Ni adatom on a free-standing h-BN monolayer with a 21.8° 5-7 grain boundary with N-N bonds | RPBE on r²SCAN+rVV10 geometries (remark: the same calculation in r2SCAN+rVV10 missed its lab check) | E<sub>ads</sub> at the most favorable site, referenced to the isolated atom, positive for binding 1.86 eV | energy of the transition state for crossing the sheet, with the free atom as zero 0.08 eV | relative energy of the deepest site (zero: adatom on pristine sheet) -1.43 eV | transition-state energy for passing through the sheet, relative to an adatom on the pristine sheet 0.51 eV
Ir (Fm-3m), interstitial N-N pair, pair at 2.21 Å in a cell of 108 lattice sites, bridged by 2 host atoms, 4 Ir in the first shell of each N | DFT-r2SCAN (remark: not checked against measurements; the interaction reaches far, so further shells and periodic images may matter) | E<sub>bind</sub> (> 0 attractive, < 0 repulsive) -0.489 eV
Na adatom on free-standing 1H-MoSe<sub>2</sub> monolayer with a MoSe_3 vacancy cut from the upper face, one Mo removed with three of its Se neighbours | RPBE on r²SCAN+rVV10 geometries (remark: the same calculation in r2SCAN+rVV10 missed its lab check) | E<sub>ads</sub> at the most favorable site, referenced to the isolated atom, positive for binding 1.87 eV | energy of the transition state for crossing the sheet, with the free atom as zero -0.63 eV | relative energy of the deepest site (zero: adatom on pristine sheet) -1.33 eV | transition-state energy for passing through the sheet, relative to an adatom on the pristine sheet -0.08 eV
one Ti atom on free-standing graphene with a divacancy whose 4 rim atoms are replaced by N | rev-vdW-DF2 on r²SCAN+rVV10 geometries (remark: the same calculation in r2SCAN+rVV10 missed its lab check) | E<sub>ads</sub> at the most favorable site, referenced to the isolated atom, positive for binding 8.41 eV | energy of the transition state for crossing the sheet, with the free atom as zero -7.96 eV | relative energy of the deepest site (zero: adatom on pristine sheet) -6.65 eV | transition-state energy for passing through the sheet, relative to an adatom on the pristine sheet -6.20 eV
Mo single atom + V_S(top) + V_S(bottom), same column, in free-standing 1H-WS<sub>2</sub> monolayer | HSE06+rVV10 on r²SCAN+rVV10 geometries (remark: the same calculation in r2SCAN+rVV10 missed its lab check) | E<sub>ads</sub> at the most favorable site, referenced to the isolated atom, positive for binding 3.49 eV | energy of the transition state for crossing the sheet, with the free atom as zero -0.05 eV | relative energy of the deepest site (zero: adatom on pristine sheet) -2.69 eV | transition-state energy for passing through the sheet, relative to an adatom on the pristine sheet 0.74 eV
Cu (Fm-3m), Si_Cu–F_Cu defect pair, 108-site supercell, pair separation 4.34 Å, ideal site separation 4.37 Å, 1 common host neighbor | RPBE on rescaled r²SCAN geometries (remark: the same calculation in r2SCAN missed its lab check on indium's pairs in Cu and Ag) | E<sub>bind</sub> (> 0 attractive, < 0 repulsive) 0.001 eV
Al (Fm-3m), interstitial-interstitial B–O complex, supercell: 108 sites, separation: 5.19 Å, shared host neighbors: none, Al neighbors: 6 for B, 4 for O | PBEsol on rescaled r²SCAN geometries (remark: not checked against measurements; takes r2SCAN's k-mesh correction, which is too large for this functional) | E<sub>bind</sub> (> 0 attractive, < 0 repulsive) 0.031 eV
one Ru atom on free-standing monolayer h-BN with a four-atom hole (one N and its three neighbours) whose 6 rim atoms are replaced by O | HSE06+rVV10 on r²SCAN+rVV10 geometries (remark: the same calculation in r2SCAN+rVV10 missed its lab check) | E<sub>ads</sub> at the most favorable site, referenced to the isolated atom, positive for binding 0.61 eV | relative energy of the deepest site (zero: adatom on pristine sheet) 0.19 eV